Simulation summary

| compound | symmetry | system | functional | result |
|---|---|---|---|---|
| ScCu4P2 | P4_2/mnm, #136 | neutral antisite Cu on the Sc sublattice, 28-atom cell | r²SCAN | mean outward shift of the defect site's first shell of neighbours 0.017 Å; largest shift of a host atom 0.129 Å |
| (110)-oriented CaPtPdIn surface | F-43m, #216 | 9.4 Å film | HSE | theoretical band gap 0.0 eV |